MgZn$_{3}$Se$_{4}$ (P$\bar{4}$3m), Sn replacing Se, an ordered alloy; r²SCAN with HSE06 band edges (remark: such peaks were too low in GaN); emission peak energy for radiative electron capture in charge state +1: 0.57 eV
MgZnSe$_{2}$ (P$\bar{4}$m2), Cu replacing Zn, an ordered alloy; r²SCAN+rVV10 with HSE06 band edges (remark: such peaks were too low in GaN; this method missed its lab check on levels); emission peak energy for radiative electron capture in charge state 0: 1.61 eV
zircon-type hafnium(IV) silicate, Sr replacing Hf; r²SCAN with HSE06 band edges + a polaron self-interaction correction (remark: a charge may not be stable; such peaks were too low in GaN); emission peak energy for radiative electron capture in charge state -1: 4.70 eV